First-principles data

[r2SCAN+rVV10] LiZnPS4 (P-421m): formation energy = -0.8 eV atom⁻¹
[r2SCAN] ThCuAl (P6_3mc, hexagonal): bulk modulus B = 89 GPa
[r2SCAN+U+rVV10] MoReCl7 (P2/c, monoclinic): volume per atom = 24 Å³/atom
[PBE] Cr(OH)3 (P31m, trigonal): magnetic moment = 0.4 μ_B/atom
[r2SCAN+rVV10] CsRu2P2 (I4/mmm, tetragonal): volumetric mass density = 5.87 g cm⁻³, energy relative to the most stable decomposition products = -82 meV atom⁻¹, E_coh = 4.98 eV atom⁻¹, electronic density of states at the Fermi level N(EF) = 0.47 per eV per atom
[r2SCAN+rVV10] TlSbSe2 (P-1, triclinic): bulk modulus B = 24 GPa
[PBE] Tb2SF4 (R-3m): volume per atom = 14 Å³/atom
[r2SCAN] Y2Co15Zn2 (R-3m): largest atomic magnetic moment = 1.90 μ_B, net magnetization = 1.19 T, Fermi-level spin polarization magnitude = 58 %, magnetic energy difference ΔE = E_other − EFM (lowest-energy other order) = 137 meV per magnetic atom
[GW (G₀W₀@r2SCAN)] RbK3S2 (P-4m2, tetragonal): calculated bandgap energy = 4.1 eV
[r2SCAN] Bi2Mg2Si2O9 (Pbam, orthorhombic): magnetic moment = 0.0 μ_B/atom
[r2SCAN with spin-orbit coupling] RbTlCl2 (Fm-3m, cubic): VB-edge spin splitting Δv from r2SCAN = 0.000 meV, αR (VBM, r2SCAN) = 0.00 eV Å, r²SCAN spin-splitting energy ΔE at the CBM = 0.000 meV, αR (CBM, r2SCAN) = 0.00 eV Å, ΔE_valley (VBM, r2SCAN) = 0.000 meV
[HSE06+D3] BiSF (R3m, rhombohedral): formation energy = -1.3 eV atom⁻¹